Crystal  Space group  Case  Method  Electron affinity [eV]
KHgAs  P6<sub>3</sub>/mmc  (11-20) surface, 6.8 Å slab  PBE+D3  3.68